DFT results

Task: estimate the DFT (PBEsol) result for monoclinic Au2Se5Sr2Ti (C2/m, No. 12).
Answer: enthalpy of formation -1.07 eV atom⁻¹

Q: What does r2SCAN meta-GGA give for orthorhombic CoIr2W (Amm2, No. 38)?
A: The enthalpy of formation is -0.24 eV atom⁻¹.

Task: estimate the DFT (PBEsol) result for monoclinic AgIn2Ni (P2_1/m, No. 11).
Answer: enthalpy of formation -0.01 eV atom⁻¹

Task: estimate the DFT-LDA result for Ca3MoO6 (C2/m) (remark: doubtful: it includes the strain energy of another functional's geometry).
Answer: enthalpy of formation -3.15 eV atom⁻¹

Task: estimate the DFT-LDA result for trigonal Re2S5Te3W2 (P3m1, No. 156) (remark: doubtful: it includes the strain energy of another functional's geometry).
Answer: enthalpy of formation -0.48 eV atom⁻¹

Q: What does SevenNet-0 (machine-learned potential) give for rhombohedral Co3CuMo3 (R3m, No. 160)?
A: The enthalpy of formation is 0.18 eV atom⁻¹.

Experimentally, MoN (phase not stated) has a formation enthalpy of -17 kcal/mol.
Q: What does SevenNet-0 (machine-learned potential) give for B1-MoN (Fm-3m)?
A: The enthalpy of formation is -0.20 eV atom⁻¹.

Q: What does rev-vdW-DF2 give for tetragonal AuInSb (I4mm, No. 107) (remark: doubtful: it includes the strain energy of another functional's geometry)?
A: The enthalpy of formation is 0.08 eV atom⁻¹.

When Si2Ta (P6422) is measured, the formation enthalpy is -117 kJ/mol (298 K).
Task: estimate the HSE06 hybrid DFT result for hexagonal Si2Ta (remark: doubtful: it includes the strain energy of another functional's geometry).
Answer: enthalpy of formation -0.54 eV atom⁻¹

Task: estimate the optB86b-vdW result for VCu7 (Fm-3m) (remark: doubtful: it includes the strain energy of another functional's geometry).
Answer: enthalpy of formation 0.15 eV atom⁻¹

Q: What does DFT (PBEsol) give for AgPS (Pnma)?
A: The enthalpy of formation is -0.12 eV atom⁻¹.

Task: estimate the SevenNet-0 (machine-learned potential) result for ZnBi2 (P6/mmm) (remark: doubtful: it relaxed to a cell whose proportions differ from the given one's by over 8%).
Answer: enthalpy of formation 0.18 eV atom⁻¹